DFT results

Task: estimate the transition-state theory on optB88-vdW//r²SCAN+rVV10 result for tricarbonyl(1,3-cyclohexadiene)ruthenium adsorbed on H/O/TiN(111) with a full O layer on the next-layer N sites and an H:O ratio of 1:3, H sitting on O (supercell area of 0.93 nm²) (remark: not checked against measurements).
Answer: molecular desorption activation energy from the local Arrhenius slope at 250 °C 0.84 eV, log10 of the molecular desorption rate constant in s⁻¹ at 150 °C 8.1, log10 of the molecular desorption rate constant in s⁻¹ at 250 °C 10.0, log10 of the molecular desorption rate constant in s⁻¹ at 350 °C 11.3 and log10 of the molecular desorption rate constant in s⁻¹ at 450 °C 12.2

Q: What does transition-state theory on r²SCAN+rVV10 give for HfCl4 adsorbed on a full inhibitor layer of p-toluidine (bound by toluidine → C7H8N* + ½ H2; 2.0 per nm²), less one molecule per cell, on clean W(110) (supercell area of 1.48 nm²) (remark: not checked against measurements; with estimated vibrations)?
A: The molecular desorption activation energy from the local Arrhenius slope at 250 °C is 3.57 eV, the base-10 logarithm of the Arrhenius A factor for non-dissociative desorption in s⁻¹ at 250 °C is 18.3, the log10 of the molecular desorption rate constant in s⁻¹ at 150 °C is -24.3, the log10 of the molecular desorption rate constant in s⁻¹ at 250 °C is -16.1 and the log10 of the molecular desorption rate constant in s⁻¹ at 350 °C is -10.6.

Task: estimate the transition-state theory on rev-vdW-DF2//r²SCAN+rVV10 result for tricarbonyl(cycloheptatriene)molybdenum adsorbed on a full inhibitor layer of bis(dimethylamino)dimethylsilane (bound by SiMe2(NMe2)2 → SiC6H17N2* + ½ H2; 2.0 per nm²), less one molecule per cell, on clean Mo(110) (supercell area of 1.54 nm²) (remark: not checked against measurements; the adsorbed molecule has taken so much charge that it has all but reacted; with estimated vibrations).
Answer: molecular desorption activation energy from the local Arrhenius slope at 250 °C 5.35 eV, log10 of the molecular desorption rate constant in s⁻¹ at 150 °C -42.4, log10 of the molecular desorption rate constant in s⁻¹ at 250 °C -30.2 and log10 of the molecular desorption rate constant in s⁻¹ at 350 °C -22.0

Q: What does transition-state theory on HSE06-D3(BJ)//r²SCAN+rVV10 give for (2,4-dimethylpentadienyl)(ethylcyclopentadienyl)ruthenium adsorbed on β-Si$_3$N$_4$(0001) with mixed OH/NH termination (6.0 and 6.0 groups per nm², respectively) (supercell area of 1.50 nm²) (remark: not checked against measurements; the slab has a lower form)?
A: The molecular desorption activation energy from the local Arrhenius slope at 250 °C is 0.93 eV, the log10 of the molecular desorption rate constant in s⁻¹ at 150 °C is 6.9, the log10 of the molecular desorption rate constant in s⁻¹ at 250 °C is 9.0, the log10 of the molecular desorption rate constant in s⁻¹ at 350 °C is 10.4 and the log10 of the molecular desorption rate constant in s⁻¹ at 450 °C is 11.4.

Q: What does transition-state theory on r²SCAN+rVV10 give for isopropanol adsorbed on SiOCH, modeled as methylated amorphous SiO$_2$ with 2.8 Si-CH$_3$ and 1.4 OH per nm² (supercell area of 1.45 nm²) (remark: not checked against measurements; one patch of a glass that a learned potential made; the slab may have a lower form)?
A: The molecular desorption activation energy from the local Arrhenius slope at 250 °C is 0.73 eV, the base-10 logarithm of the Arrhenius A factor for non-dissociative desorption in s⁻¹ at 250 °C is 17.0, the log10 of the molecular desorption rate constant in s⁻¹ at 150 °C is 8.3, the log10 of the molecular desorption rate constant in s⁻¹ at 250 °C is 10.0, the log10 of the molecular desorption rate constant in s⁻¹ at 350 °C is 11.1 and the log10 of the molecular desorption rate constant in s⁻¹ at 450 °C is 11.9.

Task: estimate the transition-state theory on optB88-vdW//r²SCAN+rVV10 result for pentanenitrile adsorbed on clean Ru(0001) (supercell area of 1.01 nm²) (remark: not checked against measurements).
Answer: molecular desorption activation energy from the local Arrhenius slope at 250 °C 2.03 eV, log10 of the molecular desorption rate constant in s⁻¹ at 150 °C -5.5, log10 of the molecular desorption rate constant in s⁻¹ at 250 °C -0.8, log10 of the molecular desorption rate constant in s⁻¹ at 350 °C 2.3 and log10 of the molecular desorption rate constant in s⁻¹ at 450 °C 4.6

Q: What does transition-state theory on r²SCAN+rVV10 give for (cyclopentadienyl)tris(dimethylamido)hafnium adsorbed on a full inhibitor layer of butyl(dimethylamino)dimethylsilane (bound by SiMe2(nBu)(NMe2) + H* → SiC6H15* + C2H7N; 2.5 per nm²), less one molecule per cell, on amorphous HfO$_2$ with 6.7 OH/nm² (supercell area of 1.19 nm²) (remark: not checked against measurements; one patch of a glass that a learned potential made; with estimated vibrations)?
A: The molecular desorption activation energy from the local Arrhenius slope at 250 °C is 0.84 eV, the base-10 logarithm of the Arrhenius A factor for non-dissociative desorption in s⁻¹ at 250 °C is 19.1, the log10 of the molecular desorption rate constant in s⁻¹ at 150 °C is 9.0, the log10 of the molecular desorption rate constant in s⁻¹ at 250 °C is 11.0 and the log10 of the molecular desorption rate constant in s⁻¹ at 350 °C is 12.3.

Q: What does transition-state theory on optB88-vdW//r²SCAN+rVV10 give for isopropoxodimethylaluminium adsorbed on a full inhibitor layer of butanethiol (bound by BuSH → C4H9S* + ½ H2; 6.1 per nm²), less one molecule per cell, on clean Cu(111) (supercell area of 1.48 nm²) (remark: not checked against measurements; the inhibitors move aside, over an unknown barrier; with estimated vibrations)?
A: The molecular desorption activation energy from the local Arrhenius slope at 250 °C is 0.94 eV, the log10 of the molecular desorption rate constant in s⁻¹ at 150 °C is 7.6, the log10 of the molecular desorption rate constant in s⁻¹ at 250 °C is 9.7 and the log10 of the molecular desorption rate constant in s⁻¹ at 350 °C is 11.2.

Q: What does transition-state theory on ωB97M-V//r²SCAN+rVV10 give for methoxo(methyl)bis(methylcyclopentadienyl)hafnium adsorbed on hydroxylated m-ZrO$_2$(-111), bridging OH coverage 4.5 nm⁻² (supercell area of 1.33 nm²) (remark: not checked against measurements; includes a rearrangement of the surface)?
A: The molecular desorption activation energy from the local Arrhenius slope at 250 °C is 1.72 eV, the log10 of the molecular desorption rate constant in s⁻¹ at 150 °C is 1.1, the log10 of the molecular desorption rate constant in s⁻¹ at 250 °C is 5.0, the log10 of the molecular desorption rate constant in s⁻¹ at 350 °C is 7.7 and the log10 of the molecular desorption rate constant in s⁻¹ at 450 °C is 9.6.

Task: estimate the transition-state theory on rev-vdW-DF2//r²SCAN+rVV10 result for trimethoxy(propyl)silane adsorbed on amorphous WO$_3$ with 4.1 OH/nm² (model of the native oxide on W) (supercell area of 1.46 nm²) (remark: not checked against measurements; one patch of a glass that a learned potential made).
Answer: molecular desorption activation energy from the local Arrhenius slope at 250 °C 1.02 eV, log10 of the molecular desorption rate constant in s⁻¹ at 150 °C 7.7, log10 of the molecular desorption rate constant in s⁻¹ at 250 °C 10.0, log10 of the molecular desorption rate constant in s⁻¹ at 350 °C 11.6 and log10 of the molecular desorption rate constant in s⁻¹ at 450 °C 12.7

Q: What does transition-state theory on optB88-vdW//r²SCAN+rVV10 give for H2O adsorbed on a full inhibitor layer of (dimethylamino)trimethylsilane (bound by SiMe3(NMe2) + H* → SiC3H9* + C2H7N; 3.4 per nm²) on amorphous TiO$_2$ with 4.1 OH/nm² (supercell area of 1.46 nm²) (remark: r2SCAN+rVV10 missed its lab check on layers' densities and losses; one patch of a glass that a learned potential made)?
A: The molecular desorption activation energy from the local Arrhenius slope at 250 °C is 0.34 eV, the log10 of the molecular desorption rate constant in s⁻¹ at 150 °C is 11.0, the log10 of the molecular desorption rate constant in s⁻¹ at 250 °C is 11.8, the log10 of the molecular desorption rate constant in s⁻¹ at 350 °C is 12.3 and the log10 of the molecular desorption rate constant in s⁻¹ at 450 °C is 12.7.

Q: What does transition-state theory on r²SCAN+rVV10 give for (1-ethyl-1,4-cyclohexadiene)(ethylbenzene)ruthenium adsorbed on amorphous Al$_2$O$_3$ with 7.2 OH/nm² (supercell area of 1.11 nm²) (remark: not checked against measurements; one patch of a glass that a learned potential made; the slab has a lower form)?
A: The molecular desorption activation energy from the local Arrhenius slope at 250 °C is 1.10 eV, the base-10 logarithm of the Arrhenius A factor for non-dissociative desorption in s⁻¹ at 250 °C is 18.6, the log10 of the molecular desorption rate constant in s⁻¹ at 150 °C is 5.5, the log10 of the molecular desorption rate constant in s⁻¹ at 250 °C is 8.0, the log10 of the molecular desorption rate constant in s⁻¹ at 350 °C is 9.7 and the log10 of the molecular desorption rate constant in s⁻¹ at 450 °C is 10.9.

Q: What does transition-state theory on HSE06-D3(BJ)//r²SCAN+rVV10 give for H2 adsorbed on wurtzite CoO(0001) with 5.7 bridging OH per nm² (a model of native cobalt oxide) (supercell area of 1.40 nm²) (remark: not checked against measurements)?
A: The molecular desorption activation energy from the local Arrhenius slope at 250 °C is 0.03 eV, the log10 of the molecular desorption rate constant in s⁻¹ at 150 °C is 12.7, the log10 of the molecular desorption rate constant in s⁻¹ at 250 °C is 12.8, the log10 of the molecular desorption rate constant in s⁻¹ at 350 °C is 12.8 and the log10 of the molecular desorption rate constant in s⁻¹ at 450 °C is 12.8.

Q: What does transition-state theory on r²SCAN+rVV10 give for tricarbonyl(2,3-dimethylbutadiene)ruthenium adsorbed on clean Co(0001) (supercell area of 0.84 nm²)?
A: The molecular desorption activation energy from the local Arrhenius slope at 250 °C is 2.79 eV, the base-10 logarithm of the Arrhenius A factor for non-dissociative desorption in s⁻¹ at 250 °C is 20.1, the log10 of the molecular desorption rate constant in s⁻¹ at 150 °C is -13.2, the log10 of the molecular desorption rate constant in s⁻¹ at 250 °C is -6.9, the log10 of the molecular desorption rate constant in s⁻¹ at 350 °C is -2.6 and the log10 of the molecular desorption rate constant in s⁻¹ at 450 °C is 0.5.

Q: What does transition-state theory on HSE06-D3(BJ)//r²SCAN+rVV10 give for RuO4 adsorbed on amorphous Ta$_2$O$_5$ with 4.7 OH/nm² (supercell area of 1.27 nm²) (remark: not checked against measurements; one patch of a glass that a learned potential made; the slab has a lower form)?
A: The molecular desorption activation energy from the local Arrhenius slope at 250 °C is 0.73 eV, the log10 of the molecular desorption rate constant in s⁻¹ at 150 °C is 7.0, the log10 of the molecular desorption rate constant in s⁻¹ at 250 °C is 8.7, the log10 of the molecular desorption rate constant in s⁻¹ at 350 °C is 9.8 and the log10 of the molecular desorption rate constant in s⁻¹ at 450 °C is 10.6.

Q: What does transition-state theory on HSE06-D3(BJ)//r²SCAN+rVV10 give for tricarbonyl(trimethylenemethane)ruthenium adsorbed on amorphous InGaZnO$_4$ with 6.9 OH/nm² (supercell area of 1.16 nm²) (remark: not checked against measurements; one patch of a glass that a learned potential made; the slab has a lower form)?
A: The molecular desorption activation energy from the local Arrhenius slope at 250 °C is 0.78 eV, the log10 of the molecular desorption rate constant in s⁻¹ at 150 °C is 7.9, the log10 of the molecular desorption rate constant in s⁻¹ at 250 °C is 9.7, the log10 of the molecular desorption rate constant in s⁻¹ at 350 °C is 10.8 and the log10 of the molecular desorption rate constant in s⁻¹ at 450 °C is 11.7.

Task: estimate the transition-state theory on optB88-vdW//r²SCAN+rVV10 result for HfCl4 adsorbed on bare CoSi2(111), ending in a Si-Co-Si trilayer (1.10 nm² cell) (remark: not checked against measurements).
Answer: molecular desorption activation energy from the local Arrhenius slope at 250 °C 0.65 eV, log10 of the molecular desorption rate constant in s⁻¹ at 150 °C 9.2, log10 of the molecular desorption rate constant in s⁻¹ at 250 °C 10.7, log10 of the molecular desorption rate constant in s⁻¹ at 350 °C 11.7 and log10 of the molecular desorption rate constant in s⁻¹ at 450 °C 12.4